Computed values

When Ga2Ge2O7 (P-1) is calculated with derived from the study of a defect (r2SCAN, against HSE06's band edges), and from the study of self-trapping (r2SCAN, with the carrier's self-interaction removed), the cost of replacing a hole by a proton is -1.28 eV.
We ran derived from the study of a defect (r2SCAN, against HSE06's band edges), and from the study of self-trapping (r2SCAN, with the carrier's self-interaction removed) on BaHfV2O8 (C2/m) and found that its cost of replacing a hole by a proton is -1.80 eV.
When Hf2TiSnO8 (P2) is calculated with derived from the study of a defect (r2SCAN, against HSE06's band edges), and from the study of self-trapping (r2SCAN, with the carrier's self-interaction removed), the cost of replacing a hole by a proton is -1.72 eV.
When CaSnO3 (calcium stannate) (Pnma) is calculated with derived from the study of a defect (r2SCAN, against HSE06's band edges), and from the study of self-trapping (r2SCAN, with the carrier's self-interaction removed), the cost of replacing a hole by a proton is -1.37 eV.
When Zn2TiO4 (zinc orthotitanate) (P4_122) is calculated with derived from the study of a defect (r2SCAN, against HSE06's band edges), and from the study of self-trapping (r2SCAN, with the carrier's self-interaction removed), the cost of replacing a hole by a proton is -1.15 eV.
When CaGa2O4 (calcium gallate) (P2_1/c) is calculated with derived from the study of a defect (r2SCAN, against HSE06's band edges), and from the study of self-trapping (r2SCAN, with the carrier's self-interaction removed), the cost of replacing a hole by a proton is -1.02 eV.
We ran derived from the study of a defect (r2SCAN, against HSE06's band edges), and from the study of self-trapping (r2SCAN, with the carrier's self-interaction removed) on BaTm2O4 (P-6) and found that its cost of replacing a hole by a proton is -1.00 eV.